r2SCAN + SOC gives MnRhAl2 (P4/mmm, #123) an orbital moment per Mn atom (M ∥ c) of 0.025 μB, an orbital moment per Rh atom (M ∥ c) of 0.004 μB, a μ_orb of Mn (spins ∥ a) of 0.011 μB and a μ_orb of Rh (spins ∥ a) of 0.002 μB.
DFT-r2SCAN gives NbP4O12 (C2/c) (at 600 K) a κL of 1.7 W/m-K, a lattice contribution to thermal conductivity in the isotopically pure limit of 1.7 W/m-K, a phonon thermal conductivity κph in grains of size 100 nm of 1.5 W/m-K, a lattice thermal diffusivity of 0.63 mm²/s and an anharmonic linewidth/frequency (heat-capacity-weighted, %) of 4.4.
DFT-HSE06 predicts that Sr6ZnIr2O12 (C2/m, #12) has a calculated E_gap of 1.10 eV.
r2SCAN + SOC gives Ni5RhGa2 (Pbam, #55) an orbital moment per Rh atom (M ∥ c) of 0.011 μB and an orbital magnetic moment of rhodium with spins along the b axis of 0.018 μB.
r2SCAN with HSE06 band edges predicts that N substituting for O in Ca2HfZrO6 (P21/c, #14) (4e site at (0.14, 0.2, 0.44), most favorable growth conditions for the defect) (remark: further charges may be stable) has a formation energy (charge +1, Fermi level at VBM) of 0.66 eV.
r2SCAN+rVV10 with HSE06 band edges predicts that Se on Ge's site in Ge4TeSe3 (R3m) (site 9b at 0.16 0.84 0.33) (remark: further charges may be stable) has a (0/2−) charge transition level above the VBM of 0.03 eV and a (0/2−) charge transition level below the CBM of 0.33 eV.
r2SCAN + SOC gives Sr2CaNi9 (R-3m) a magnetocrystalline anisotropy constant of 0.18 MJ/m³, a magnetic anisotropy energy (MAE) of 0.025 meV per magnetic atom, a μ₀H_K of 2.2 T, a dimensionless magnetic hardness (κ) of 2.34 and an upper limit of the energy product of 8 kJ/m³.
r2SCAN with HSE06's shift gives amorphous Ge39Se33Sb28 (remark: a learned potential made the glass; this method failed a lab check: Tauc gap, between like materials) a calculated optical band gap Eg from the Tauc plot of 0.575 eV.
r2SCAN+U predicts that Y2CoFeO6 (C2/m, #12) has an Y 4d electron count per atom (filled states) of 1.2, an Y 4d-band center vs. VBM (occupied states) of -3.40 eV, a Co 3d electron count per atom (filled states) of 7.1, a Co 3d-band center vs. VBM (occupied states) of -2.48 eV, a Fe 3d electron count per atom (filled states) of 5.6 and a Fe 3d-band center vs. VBM (occupied states) of -5.84 eV.
DFT-r2SCAN predicts that BiIrO4 (P21/c, #14) has an unsigned quadrupole coupling constant (QCC) of Ir of 190 MHz and a highest-frequency Ir NQR line of 106 MHz.
DFT-r2SCAN gives Ba3Sr2InAl5 (P-6m2, #187) an electric field gradient (EFG) Vzz at indium nuclei of -5.20 ×10²¹ V/m² and a quadrupole asymmetry parameter for indium of 0.00.
r2SCAN + SOC predicts that MoAl3 (C2/m, #12) (remark: The undoped crystal's own electrons and holes change the coefficient by 10 μV/K or more up to 10²⁰ per cm³ at 300 K, up to 10²¹ at 600 K and up to 10²¹ at 900 K, and the second set's often at heavier doping and lower temperature too. Those values, of which some even have their sign reversed, hang on the overlap, and on giving electrons and holes the same relaxation time. HSE06 gives these bands a gap of 0.08 eV) has an undoped Seebeck coefficient along the third-best conducting direction at 900 K of 26 μV/K.
DFT-HSE06 gives Ni substituting for Si in amorphous Hf0.1667Si0.1667O0.6667 (remark: this method missed its lab check; a learned potential made the glass; only 3 of 6 sites gave a value; often inside a band) a standard deviation of the site distribution of vertical levels for the -2 to -3 transition, referenced to the valence band top of 0.32 eV.
r2SCAN+U gives Co2IrO6 (P42/mnm, #136) a quadrupole asymmetry parameter for cobalt of 0.26, an electric field gradient (EFG) Vzz at iridium nuclei of -40.3 ×10²¹ V/m² and a quadrupole asymmetry parameter for iridium of 0.33.
r2SCAN + SOC gives ZrFeRhSi2 (I-4m2, #119) a magnetocrystalline anisotropy constant of 0.54 MJ/m³.
DFT-r2SCAN predicts that Mg3PdAu2 (P4/mmm, #123) has an unsigned quadrupole coupling constant (QCC) of Au of 9.13 MHz and a highest-frequency Au NQR line of 4.56 MHz.
DFT-r2SCAN gives 197Au Mössbauer spectroscopy of Sr2IrAuN (P4/mmm, #123) an electric quadrupole splitting at the gold nucleus of -0.63 mm/s, an electric field gradient (EFG) Vzz at gold nuclei of -5.90 ×10²¹ V/m² and a quadrupole asymmetry parameter for gold of 0.00.
DFT-HSE06 predicts that Li3Co2Fe2O8 (P-1, #2) has a calculated E_gap of 2.49 eV.
r2SCAN+rVV10 predicts that TlV3O6(SeO3)2 (P63, #173) has a Tl root mean square displacement (1D RMSD) at 298 K of 0.203 Å, a V root mean square displacement (1D RMSD) at 298 K of 0.084 Å, a Se root mean square displacement (1D RMSD) at 298 K of 0.091 Å and an O root mean square displacement (1D RMSD) at 298 K of 0.105 Å.
DFT-r2SCAN gives Cl interstitial at the WSi2/Si interface with WSi2(110) ∥ Si(111) (1.95·10¹⁴ at./cm²) (remark: another sort of site lies lower; the contact is strongly strained; a lone dopant may differ; an idealized interface; this method failed its lab check) an energy of segregation from the silicon interior to the interface of -2.08 eV and an interfacial segregation energy relative to bulk WSi2 of -9.38 eV.
r2SCAN with HSE06 band edges gives a Ca-on-Hf antisite defect in Ca2HfO4 (Pbam, #55) (remark: further charges may be stable) a (−/2−) charge transition level above the VBM of 1.65 eV and a (−/2−) charge transition level below the CBM of 3.82 eV.
DFT-r2SCAN gives Pt2InSb (P-6m2, #187) a visible light transmittance of a 10 nm film of 28 %.
r2SCAN+rVV10 gives 189Os Mössbauer spectroscopy of OsBr6F2 (P21/c, #14) an osmium nuclear quadrupole coupling e²Qq of 5.10 mm/s, an electric field gradient (EFG) Vzz at osmium nuclei of 7.16 ×10²¹ V/m² and a quadrupole asymmetry parameter for osmium of 0.73.
DFT-r2SCAN predicts that Nb2CoAu (P4/mmm, #123) has an electric field gradient (EFG) Vzz at gold nuclei of -23.0 ×10²¹ V/m², a quadrupole asymmetry parameter for gold of 0.00, an unsigned quadrupole coupling constant (QCC) of Au of 305 MHz and a highest-frequency Au NQR line of 152 MHz.